compound  case  method  remark  result
amorphous indium gallium zinc oxide with an atomic ratio of In:Ga:Zn = 10:1:1  Zn atom (bonded to 4 O; 3.20 Å from the defect) at interstitial H (charge -1; as H on metal; nearest metals Ga at 1.6 Å, In at 2.9 Å, In at 3.1 Å, Zn at 3.2 Å and In at 3.3 Å)  HSE06 on r2SCAN geometries  such values missed their lab check; a learned potential made the glass; the structure isn't a minimum in HSE06; usually not the lowest form at this charge  ⁶⁷Zn NQCC (C_Q) 25.6 MHz
amorphous In-Zn oxide (In:Zn = 1:3)  Zn atom (bonded to 4 O; 3.37 Å from the defect) at interstitial H (charge +1; as a hydroxyl; nearest metals Zn at 2.4 Å, In at 2.5 Å, Zn at 2.5 Å, In at 2.6 Å and Zn at 3.0 Å)  HSE06 on r2SCAN geometries  such values missed their lab check; a learned potential made the glass  ⁶⁷Zn NQCC (C_Q) -11.0 MHz
a-GaZnO (Ga:Zn = 1:2)  Zn atom (bonded to 4 O at 1.87 to 2.20 Å), defect-free, melt-quenched sample 6  DFT (r2SCAN)  such values missed their lab check; a learned potential made the glass; the sign means little, as η is near 1  ⁶⁷Zn NQCC (C_Q) -40.0 MHz; EFG asymmetry parameter η 0.90
a-InZnO (In:Zn = 2:1)  Zn atom (bonded to 4 O; to 5 O without the defect; 3.30 Å from the defect) at interstitial H (charge -1; as H on metal; nearest metals In at 1.9 Å, In at 2.0 Å, In at 2.2 Å, In at 3.0 Å and Zn at 3.3 Å)  LAK on r2SCAN geometries  such values missed their lab check; a learned potential made the glass; usually not the lowest form at this charge; includes a lasting rearrangement of the glass  ⁶⁷Zn NQCC (C_Q) 18.7 MHz
a-InZnO (In:Zn = 1:5)  Zn atom (bonded to 4 O; 3.95 Å from the defect) at an O vacancy holding one H (charge +1; as H on metal; the missing O was bonded to 4 Zn; nearest metals Zn at 1.9 Å, Zn at 2.0 Å, Zn at 2.1 Å, Zn at 3.1 Å and Zn at 3.1 Å)  HSE06 on r2SCAN geometries  such values missed their lab check; a learned potential made the glass  ⁶⁷Zn NQCC (C_Q) 23.7 MHz
a-InZnO (In:Zn = 1:1)  Zn atom (bonded to 4 O; 3.51 Å from the defect) at an O vacancy holding one H (charge +1; as H on metal; the missing O was bonded to 1 In and 2 Zn; nearest metals Zn at 1.8 Å, In at 2.1 Å, Zn at 2.4 Å, Zn at 3.4 Å and Zn at 3.5 Å)  HSE06 on r2SCAN geometries  such values missed their lab check; a learned potential made the glass; the structure isn't a minimum in HSE06  ⁶⁷Zn NQCC (C_Q) 33.7 MHz
a-GaZnO (Ga:Zn = 1:1)  Zn atom (bonded to 5 O; 3.57 Å from the defect) at an O vacancy holding one H (charge -1; as H on metal; the missing O was bonded to 1 Ga and 2 Zn; nearest metals Zn at 1.5 Å, Zn at 2.1 Å, Ga at 2.7 Å, Ga at 2.9 Å and Ga at 3.4 Å)  HSE06 on r2SCAN geometries  such values missed their lab check; a learned potential made the glass; metals trap two of the electrons  ⁶⁷Zn NQCC (C_Q) -14.5 MHz
amorphous indium gallium zinc oxide with an atomic ratio of In:Ga:Zn = 1:2:1  Zn atom (bonded to 4 O at 1.88 to 2.06 Å), defect-free, melt-quenched sample 5  HSE06 on r2SCAN geometries  such values missed their lab check; a learned potential made the glass  ⁶⁷Zn NQCC (C_Q) 30.8 MHz
amorphous indium gallium zinc oxide with an atomic ratio of In:Ga:Zn = 2:1:3  Zn atom (bonded to 4 O; 3.44 Å from the defect) at interstitial H (charge +1; as a hydroxyl; nearest metals Ga at 2.5 Å, In at 2.5 Å, Ga at 2.8 Å, Zn at 2.9 Å and In at 2.9 Å)  DFT (r2SCAN)  such values missed their lab check; a learned potential made the glass  ⁶⁷Zn NQCC (C_Q) 23.8 MHz; EFG asymmetry parameter η 0.35
amorphous form of InGaZnO4  Zn atom (bonded to 4 O; 2.82 Å from the defect) at interstitial H (charge +1; as a hydroxyl; nearest metals Zn at 2.6 Å, In at 2.6 Å, Ga at 2.6 Å, In at 2.7 Å and Zn at 2.8 Å)  LAK on r2SCAN geometries  such values missed their lab check; a learned potential made the glass; includes a lasting rearrangement of the glass  ⁶⁷Zn NQCC (C_Q) 24.4 MHz
a-InZnO (In:Zn = 1:2)  Zn atom (bonded to 5 O; 3.70 Å from the defect) at an O vacancy (charge +2; the missing O was bonded to 3 In and 1 Zn; nearest metals In at 2.2 Å, Zn at 2.2 Å, In at 2.5 Å, In at 2.5 Å and Zn at 3.2 Å)  LAK on r2SCAN geometries  such values missed their lab check; a learned potential made the glass; includes a lasting rearrangement of the glass  ⁶⁷Zn NQCC (C_Q) 27.7 MHz
amorphous indium gallium zinc oxide with an atomic ratio of In:Ga:Zn = 5:1:6  Zn atom (bonded to 4 O; to 5 O without the defect; 2.62 Å from the defect) at an O vacancy with one H 2.1 Å away (charge -1; as H on metal; the missing O was bonded to 2 In and 2 Zn; the metals nearest to the vacant site are In at 1.4 Å, Zn at 2.2 Å, Zn at 2.6 Å, Zn at 2.7 Å and In at 2.7 Å)  HSE06 on r2SCAN geometries  such values missed their lab check; a learned potential made the glass; the structure isn't a minimum in HSE06; it may ionize in a larger cell; metals trap two of the electrons, and in HSE06 such forms are almost never as stable as charge +1  ⁶⁷Zn NQCC (C_Q) 36.2 MHz